Calculated properties

* TiTe3 (P21/m): r2SCAN+rVV10 shear modulus G 17 GPa, E 43 GPa
* Ga2AlTe3 (C2/m, monoclinic): DFT-r2SCAN average volume per atom 32.6 A^3/atom
* MgTe (F-43m): Boltzmann equation in r2SCAN Wigner coherence term as a fraction of the total lattice thermal conductivity at room temperature (r2SCAN, Boltzmann transport) 0.64 %, κph anisotropy ratio (max/min, 300 K, r2SCAN-BTE) 1.00, lattice thermal conductivity along the least conductive direction at room temperature (r2SCAN) 18.1 W/m-K, average phonon linewidth-to-frequency ratio at room temperature from the Boltzmann transport equation with r2SCAN 0.78 %, lattice thermal conductivity (κxx + κyy + κzz)/3 at room temperature (r2SCAN, BTE) 18.13 W/m-K
* KCa2LaF8 (I4/mmm, tetragonal): Boltzmann equation in r2SCAN Wigner coherence term as a fraction of the total lattice thermal conductivity at room temperature (r2SCAN, Boltzmann transport) 15.96 %, κph anisotropy ratio (max/min, 300 K, r2SCAN-BTE) 1.05, 300 K lattice thermal conductivity (LTC) in the lowest-κ direction from r2SCAN Boltzmann transport calculations 2.90 W/m-K, average phonon linewidth-to-frequency ratio at room temperature from the Boltzmann transport equation with r2SCAN 4.53 %, κl,avg at room temperature (r²SCAN) 2.99 W/m-K
* D03 Ta3W (331): DFT-r2SCAN work function Φ 4.32 eV
* Mg6NiO8 (Fm-3m): r2SCAN+U formation energy per atom -2.63 eV/atom
* Y4AgZn3 (R-3m, rhombohedral): r2SCAN+rVV10, for the best-conducting or the mean polarisation (remark: above a zero of ε1 at 1.36 eV that is too damped to count) lowest plasmon energy for the most conductive or the average polarisation 12.46 eV
* Pu2C3-type dilanthanum tricarbide: r2SCAN, from the optical spectrum ωp,intra 1.41 eV